With HSE06-D3(BJ)//r2SCAN+rVV10, we obtain for the reaction O-AlMe(OiPr)* + H2O → O-Al(OH)(OiPr)* + CH4 (co-reactant's ligand exchange; following O-H* + AlMe2(OiPr) → O-AlMe(OiPr)* + CH4; the grafted Al is bonded to two O of the surface) on amorphous InGaZnO4 with 6.9 OH per nm² (1.16 nm² cell) (remark: r2SCAN+rVV10 missed its lab check on barriers; one patch of a glass that a learned potential made) a ΔE‡ (from the adsorbed state) of 1.35 eV, an energy of the transition state above the separated reactants of 0.50 eV and an energy barrier of the reverse surface reaction, from adsorbed products of 2.00 eV.